Calculated properties

At the EAM (force field) level, Ta4Au [Fmmm] (+1.6% biaxial strain in the (001) plane, other dimensions held) (remark: doubtful: it relaxed to a cell whose proportions differ from the given one's by over 8%) shows a strain energy per atom of 10.57 meV per atom and an average of the two in-plane principal stresses (tension taken as positive) of 5.635 GPa.

At the DFT-r2SCAN level, BaYCrNiO₅ [P4mm] shows a reflectance at 589 nm of 19.44 %, a refractive index n (λ = 589 nm) of 2.371, a 589 nm extinction coefficient of 0.640, a refractive index n (λ = 193 nm) of 1.959 and a 193 nm extinction coefficient of 0.901.

According to DFT (LDA), MgPbSSe [R3m] has a V/N of 22 A^3/atom.

According to MACE-MPA-0+D3(BJ) (machine-learned potential), PtZr₃S₆Se₂ [R3̄m] has a C44 of 12.89 GPa, a Voigt-Reuss-Hill Poisson ratio ν_VRH of 0.307, a longitudinal wave velocity of the polycrystalline aggregate of 3.623 km/s, a transverse acoustic velocity vT in polycrystalline form of 1.911 km/s and a Debye temperature from elastic wave velocities of 225.8 K.